According to r2SCAN+rVV10, monoclinic P21/c HfO2 with 12.5% cation-site Bi doping and 3.12% of O sites vacant for charge compensation (unstressed, disorder represented by a single Hf28Bi4O62 quasirandom cell) has a mean Bader charge of Bi of 1.97 e, a mean Bader charge of Hf of 2.72 e and a mean Bader charge of O of -1.36 e.
According to r2SCAN+rVV10, bismuth-doped Hf0.5Zr0.5O2, antipolar orthorhombic phase (Pbca), 18.8% of cation sites doped, 4.69% of oxygen sites vacant as compensation (unstressed, disorder represented by a single Hf13Zr13Bi6O61 quasirandom cell) has a mean Bader charge of Bi of 1.96 e, a mean Bader charge of Hf of 2.72 e, a mean Bader charge of Zr of 2.68 e and a mean Bader charge of O of -1.34 e.